Computed values

## intermetallic Zr<sub>2</sub>AuZn (Cmmm)
DFT-r2SCAN results
remark: without LO-TO splitting
ω<sub>max</sub>(Γ): 225 cm⁻¹